DFT results

According to r2SCAN meta-GGA, an O vacancy near the interface of monoclinic HfO2(001) on amorphous SiO2 (6.2 Å deep in a-SiO2, measured from interface 1) (remark: one site in one model; includes a wider rearrangement of the stack; the same calculation in HSE06 missed its lab check) has a transition level above valence band of monoclinic HfO2 (+2/0) of 1.45 eV.